First-principles data

[r2SCAN+rVV10 shifted to the HSE06 gap] MnSbO₂At (P2₁/m, No. 11): calculated absorption onset relative to the band gap = 0.56 eV, threshold energy for direct absorption of 10 per micrometer = 3.06 eV, direct optical absorption coefficient α at λ = 589 nm = 0.00 per μm, theoretical maximum power conversion efficiency of a 0.5 μm thick solar cell from direct absorption = 8.8 %
[r2SCAN shifted to the HSE06 gap + spin-orbit coupling] CsPbBrCl₂ (P4/mbm, No. 127): calculated absorption onset relative to the band gap = 0.08 eV, threshold energy for direct absorption of 10 per micrometer = 2.98 eV, direct optical absorption coefficient α at λ = 589 nm = 2.8 per μm, theoretical maximum power conversion efficiency of a 0.5 μm thick solar cell from direct absorption = 24.6 %
[r2SCAN+rVV10 shifted to the HSE06 gap] Li₂SnGeSe₄ (Cm, No. 8): calculated absorption onset relative to the band gap = 0.17 eV, threshold energy for direct absorption of 10 per micrometer = 2.43 eV, direct optical absorption coefficient α at λ = 589 nm = 0.00 per μm, theoretical maximum power conversion efficiency of a 0.5 μm thick solar cell from direct absorption = 15.5 %
[r2SCAN+rVV10 shifted to the HSE06 gap] MgTlSb (Pnma, No. 62): calculated absorption onset relative to the band gap = 0.53 eV, threshold energy for direct absorption of 10 per micrometer = 1.51 eV, direct optical absorption coefficient α at λ = 589 nm = 80 per μm, theoretical maximum power conversion efficiency of a 0.5 μm thick solar cell from direct absorption = 13.3 %
[r2SCAN shifted to the HSE06 gap] Gd₂O₂Te (I4/mmm, No. 139): calculated absorption onset relative to the band gap = 0.75 eV, threshold energy for direct absorption of 10 per micrometer = 2.85 eV, direct optical absorption coefficient α at λ = 589 nm = 0.00 per μm, theoretical maximum power conversion efficiency of a 0.5 μm thick solar cell from direct absorption = 5.7 %
[r2SCAN+U shifted to the HSE06 gap] Fe₅O₄F₈ (Cmmm, No. 65): calculated absorption onset relative to the band gap = 0.42 eV, threshold energy for direct absorption of 10 per micrometer = 2.57 eV, direct optical absorption coefficient α at λ = 589 nm = 0.00 per μm, theoretical maximum power conversion efficiency of a 0.5 μm thick solar cell from direct absorption = 9.1 %
[r2SCAN shifted to the HSE06 gap] Ag₃TiF₉ (Cc, No. 9): calculated absorption onset relative to the band gap = 0.02 eV, threshold energy for direct absorption of 10 per micrometer = 1.12 eV, theoretical maximum power conversion efficiency of a 0.5 μm thick solar cell from direct absorption = 31.7 %
[r2SCAN+rVV10 shifted to the HSE06 gap] NaSr₂BiS₄ (Imma, No. 74): calculated absorption onset relative to the band gap = 0.17 eV, threshold energy for direct absorption of 10 per micrometer = 3.52 eV, direct optical absorption coefficient α at λ = 589 nm = 0.00 per μm, theoretical maximum power conversion efficiency of a 0.5 μm thick solar cell from direct absorption = 6.8 %
[r2SCAN shifted to the HSE06 gap] Ba₂PtH₆ (Cmce, No. 64): calculated absorption onset relative to the band gap = 0.03 eV, threshold energy for direct absorption of 10 per micrometer = 2.80 eV, direct optical absorption coefficient α at λ = 589 nm = 0.00 per μm, theoretical maximum power conversion efficiency of a 0.5 μm thick solar cell from direct absorption = 8.2 %
[r2SCAN shifted to the HSE06 gap] FeMo₂S₄ (C2/c, No. 15): calculated absorption onset relative to the band gap = 0.06 eV, threshold energy for direct absorption of 10 per micrometer = 1.33 eV, direct optical absorption coefficient α at λ = 589 nm = 25 per μm, theoretical maximum power conversion efficiency of a 0.5 μm thick solar cell from direct absorption = 30.9 %
[r2SCAN+rVV10 shifted to the HSE06 gap] CdIn₄I₆ (P4/mnc, No. 128): calculated absorption onset relative to the band gap = 0.26 eV, threshold energy for direct absorption of 10 per micrometer = 2.79 eV, direct optical absorption coefficient α at λ = 589 nm = 0.14 per μm, theoretical maximum power conversion efficiency of a 0.5 μm thick solar cell from direct absorption = 16.2 %
[r2SCAN+rVV10 shifted to the HSE06 gap] BaCaSbI (R-3m): calculated absorption onset relative to the band gap = 0.13 eV, threshold energy for direct absorption of 10 per micrometer = 2.76 eV, direct optical absorption coefficient α at λ = 589 nm = 0.00 per μm, theoretical maximum power conversion efficiency of a 0.5 μm thick solar cell from direct absorption = 10.6 %
[r2SCAN+rVV10 shifted to the HSE06 gap] BiSb₃Se₆ (P2₁/m, No. 11): calculated absorption onset relative to the band gap = 0.32 eV, threshold energy for direct absorption of 10 per micrometer = 1.65 eV, direct optical absorption coefficient α at λ = 589 nm = 24 per μm, theoretical maximum power conversion efficiency of a 0.5 μm thick solar cell from direct absorption = 21.1 %
[r2SCAN shifted to the HSE06 gap] BaLa₂In₂S₇ (Pbam, No. 55): calculated absorption onset relative to the band gap = 0.35 eV, threshold energy for direct absorption of 10 per micrometer = 3.48 eV, direct optical absorption coefficient α at λ = 589 nm = 0.00 per μm, theoretical maximum power conversion efficiency of a 0.5 μm thick solar cell from direct absorption = 10.9 %
[r2SCAN+rVV10 shifted to the HSE06 gap] YMgInSe₃ (Cmcm, No. 63): calculated absorption onset relative to the band gap = 0.51 eV, threshold energy for direct absorption of 10 per micrometer = 3.20 eV, direct optical absorption coefficient α at λ = 589 nm = 0.00 per μm, theoretical maximum power conversion efficiency of a 0.5 μm thick solar cell from direct absorption = 9.2 %
[r2SCAN+U shifted to the HSE06 gap] NiPdO₃ (C2/c, No. 15): calculated absorption onset relative to the band gap = 0.11 eV, threshold energy for direct absorption of 10 per micrometer = 2.34 eV, direct optical absorption coefficient α at λ = 589 nm = 7.8 per μm, theoretical maximum power conversion efficiency of a 0.5 μm thick solar cell from direct absorption = 24.8 %
[r2SCAN shifted to the HSE06 gap] Ag₂CuAuF₆ (P1̄, No. 2): calculated absorption onset relative to the band gap = 0.06 eV, threshold energy for direct absorption of 10 per micrometer = 2.64 eV, direct optical absorption coefficient α at λ = 589 nm = 0.00 per μm, theoretical maximum power conversion efficiency of a 0.5 μm thick solar cell from direct absorption = 9.9 %
[r2SCAN+U+rVV10 shifted to the HSE06 gap] RbKCo₂Cl₈ (P1̄, No. 2): calculated absorption onset relative to the band gap = 0.02 eV, threshold energy for direct absorption of 10 per micrometer = 2.90 eV, direct optical absorption coefficient α at λ = 589 nm = 0.00 per μm, theoretical maximum power conversion efficiency of a 0.5 μm thick solar cell from direct absorption = 10.9 %
[r2SCAN shifted to the HSE06 gap + spin-orbit coupling] CsK₃ZnBi₂ (P6₃/mmc, No. 194): calculated absorption onset relative to the band gap = 0.58 eV, threshold energy for direct absorption of 10 per micrometer = 1.60 eV, direct optical absorption coefficient α at λ = 589 nm = 17 per μm, theoretical maximum power conversion efficiency of a 0.5 μm thick solar cell from direct absorption = 14.0 %
[r2SCAN+U shifted to the HSE06 gap] tetragonal CaMnO₃: calculated absorption onset relative to the band gap = 0.38 eV, threshold energy for direct absorption of 10 per micrometer = 2.64 eV, direct optical absorption coefficient α at λ = 589 nm = 0.00 per μm, theoretical maximum power conversion efficiency of a 0.5 μm thick solar cell from direct absorption = 11.3 %
[r2SCAN shifted to the HSE06 gap] Ag₂ZrSe₃ (P1, No. 1): calculated absorption onset relative to the band gap = 0.32 eV, threshold energy for direct absorption of 10 per micrometer = 1.98 eV, direct optical absorption coefficient α at λ = 589 nm = 15 per μm, theoretical maximum power conversion efficiency of a 0.5 μm thick solar cell from direct absorption = 22.2 %
[r2SCAN+rVV10 shifted to the HSE06 gap] CsK₂Au₃Bi₂ (R3̄m, No. 166): calculated absorption onset relative to the band gap = 0.21 eV, threshold energy for direct absorption of 10 per micrometer = 1.76 eV, direct optical absorption coefficient α at λ = 589 nm = 35 per μm, theoretical maximum power conversion efficiency of a 0.5 μm thick solar cell from direct absorption = 26.8 %
[r2SCAN shifted to the HSE06 gap] MgZrN₂ (Pnma, No. 62): calculated absorption onset relative to the band gap = 0.53 eV, threshold energy for direct absorption of 10 per micrometer = 3.54 eV, direct optical absorption coefficient α at λ = 589 nm = 0.00 per μm, theoretical maximum power conversion efficiency of a 0.5 μm thick solar cell from direct absorption = 5.7 %
[r2SCAN+rVV10 shifted to the HSE06 gap] ScPoBr (Pmmn, No. 59): calculated absorption onset relative to the band gap = 0.60 eV, threshold energy for direct absorption of 10 per micrometer = 2.16 eV, direct optical absorption coefficient α at λ = 589 nm = 8.2 per μm, theoretical maximum power conversion efficiency of a 0.5 μm thick solar cell from direct absorption = 15.4 %
[r2SCAN+rVV10 shifted to the HSE06 gap] MgCd₂MnTe₄ (Pmm2, No. 25): calculated absorption onset relative to the band gap = 0.05 eV, threshold energy for direct absorption of 10 per micrometer = 3.11 eV, direct optical absorption coefficient α at λ = 589 nm = 0.00 per μm, theoretical maximum power conversion efficiency of a 0.5 μm thick solar cell from direct absorption = 13.9 %
[r2SCAN shifted to the HSE06 gap + spin-orbit coupling] AuScTe2 (P-421m): calculated absorption onset relative to the band gap = 0.18 eV, threshold energy for direct absorption of 10 per micrometer = 1.73 eV, direct optical absorption coefficient α at λ = 589 nm = 47 per μm, theoretical maximum power conversion efficiency of a 0.5 μm thick solar cell from direct absorption = 13.9 %
[r2SCAN shifted to the HSE06 gap] Li₂AmSiO₄ (I4̄2m, No. 121): calculated absorption onset relative to the band gap = 0.67 eV, threshold energy for direct absorption of 10 per micrometer = 2.98 eV, direct optical absorption coefficient α at λ = 589 nm = 0.00 per μm, theoretical maximum power conversion efficiency of a 0.5 μm thick solar cell from direct absorption = 7.5 %
[r2SCAN shifted to the HSE06 gap] Ag5AlF8 (I-4): calculated absorption onset relative to the band gap = 0.61 eV, threshold energy for direct absorption of 10 per micrometer = 5.14 eV, direct optical absorption coefficient α at λ = 589 nm = 0.00 per μm, theoretical maximum power conversion efficiency of a 0.5 μm thick solar cell from direct absorption = 7.2 %
[r2SCAN shifted to the HSE06 gap] DyAg₅F₈ (I4̄, No. 82) (remark: 4f levels left out): calculated absorption onset relative to the band gap = 0.71 eV, threshold energy for direct absorption of 10 per micrometer = 5.60 eV, direct optical absorption coefficient α at λ = 589 nm = 0.00 per μm, theoretical maximum power conversion efficiency of a 0.5 μm thick solar cell from direct absorption = 2.9 %
[r2SCAN shifted to the HSE06 gap + spin-orbit coupling] Cs₂Cd₂Po₂S (C2/m, No. 12): calculated absorption onset relative to the band gap = 0.13 eV, threshold energy for direct absorption of 10 per micrometer = 2.17 eV, direct optical absorption coefficient α at λ = 589 nm = 8.5 per μm, theoretical maximum power conversion efficiency of a 0.5 μm thick solar cell from direct absorption = 29.9 %
[r2SCAN+U shifted to the HSE06 gap] Co₂Mn₃Sn(PO₄)₆ (P1, No. 1): calculated absorption onset relative to the band gap = 0.85 eV, threshold energy for direct absorption of 10 per micrometer = 3.16 eV, direct optical absorption coefficient α at λ = 589 nm = 0.00 per μm, theoretical maximum power conversion efficiency of a 0.5 μm thick solar cell from direct absorption = 4.5 %
[r2SCAN shifted to the HSE06 gap] Tl₄Ba₃O₉ (R3, No. 146): calculated absorption onset relative to the band gap = 0.77 eV, threshold energy for direct absorption of 10 per micrometer = 2.28 eV, direct optical absorption coefficient α at λ = 589 nm = 7.2 per μm, theoretical maximum power conversion efficiency of a 0.5 μm thick solar cell from direct absorption = 15.1 %